a-In–Ga–Zn–O with cation ratio In:Ga:Zn = 5:1:3, In atom (neighbours O at 2.10, 2.10, 2.13, 2.22 and 2.23 Å; H at 2.02 Å; nearest metal Zn at 3.26 Å; 2.02 Å from the defect) at interstitial H (charge -1; as H on metal; nearest metals In at 2.0 Å, In at 2.0 Å, Zn at 2.4 Å, Zn at 2.8 Å and In at 3.6 Å) | r2SCAN (remark: such values missed their lab check, which had only other elements; a learned potential made the glass; usually not the lowest form at this charge) | QCC C_Q for In-115 115 MHz | asymmetry parameter η of the electric field gradient tensor 0.77
amorphous In-Ga-Zn oxide (In:Ga:Zn = 10:1:1), In atom (bonded to 6 O; 3.97 Å from the defect) at interstitial H (charge -1; as H on metal; nearest metals In at 1.8 Å, In at 2.1 Å, In at 2.9 Å, In at 2.9 Å and In at 3.2 Å) | r2SCAN (remark: such values missed their lab check, which had only other elements; a learned potential made the glass; usually not the lowest form at this charge) | QCC C_Q for In-115 -209 MHz | asymmetry parameter η of the electric field gradient tensor 0.63
a-In–Ga–Zn–O with cation ratio In:Ga:Zn = 1:1:2, In atom (bonded to 4 O and 1 H; to 4 O without the defect; 1.93 Å from the defect) at interstitial H (charge -1; as H on metal; nearest metals Zn at 1.8 Å, In at 1.9 Å, Zn at 2.9 Å, Ga at 3.0 Å and Zn at 3.2 Å) | LAK on r2SCAN geometries (remark: such values missed their lab check, which had only other elements; a learned potential made the glass; usually not the lowest form at this charge) | QCC C_Q for In-115 138 MHz
a-In–Ga–Zn–O with cation ratio In:Ga:Zn = 2:1:1, In atom (bonded to 5 O; 3.36 Å from the defect) at interstitial H (charge +1; as a hydroxyl; nearest metals Ga at 2.3 Å, In at 2.4 Å, Ga at 2.5 Å, Ga at 2.8 Å and In at 3.0 Å) | r2SCAN (remark: such values missed their lab check, which had only other elements; a learned potential made the glass) | QCC C_Q for In-115 221 MHz | asymmetry parameter η of the electric field gradient tensor 0.88
In-Zn-O in the amorphous phase (In:Zn at. ratio 2:1), In atom (with a share of the trapped electrons; neighbours O at 2.13, 2.17, 2.29 and 2.42 Å; nearest metal Zn at 2.65 Å; 2.53 Å from the defect) at interstitial H (charge -1; as a hydroxyl; nearest metals In at 2.5 Å, Zn at 2.6 Å, In at 2.7 Å, In at 2.9 Å and In at 2.9 Å) | r2SCAN (remark: such values missed their lab check, which had only other elements; a learned potential made the glass; it may ionize in a larger cell; metals trap two of the electrons, and in HSE06 such forms are almost never as stable as charge +1; includes a lasting rearrangement of the glass) | QCC C_Q for In-115 304 MHz | asymmetry parameter η of the electric field gradient tensor 0.82
low-density a-InGaZnO<sub>4</sub> (ρ = 5.53 g/cm³), In atom (bonded to 5 O; 3.86 Å from the defect) at interstitial H (charge -1; as a hydroxyl; nearest metals Ga at 2.4 Å, Zn at 2.5 Å, In at 3.1 Å, Ga at 3.4 Å and Zn at 3.6 Å) | r2SCAN (remark: such values missed their lab check, which had only other elements; a learned potential made the glass; metals trap two of the electrons, and in HSE06 such forms are almost never as stable as charge +1; includes a lasting rearrangement of the glass) | QCC C_Q for In-115 -248 MHz | asymmetry parameter η of the electric field gradient tensor 0.74
amorphous In-Ga-Zn oxide (In:Ga:Zn = 1:2:1), In atom (bonded to 5 O at 2.15 to 2.18 Å), defect-free, quenched sample 4 | r2SCAN with semicore states (remark: such values missed their lab check, which had only other elements; a learned potential made the glass) | QCC C_Q for In-115 260 MHz
amorphous In-Zn oxide (In:Zn = 1:1), In atom (bonded to 5 O; 3.89 Å from the defect) at an O vacancy (charge 0; the missing O was bonded to 1 In and 3 Zn; nearest metals Zn at 1.4 Å, Zn at 1.8 Å, Zn at 1.9 Å, In at 2.3 Å and Zn at 3.0 Å) | r2SCAN (remark: such values missed their lab check, which had only other elements; a learned potential made the glass) | QCC C_Q for In-115 -317 MHz | asymmetry parameter η of the electric field gradient tensor 0.16